Calculated properties

DFT-HSE06 run on Cd3CaO4 (No. 65), +0.5% biaxial strain in the (001) plane finished: volume = 13.4 Å³/atom
PET-OMat-S (machine-learned potential) run on Si2GeC3 (No. 8), Cm order with 33% unlike pairs finished: volume = 11.0 Å³/atom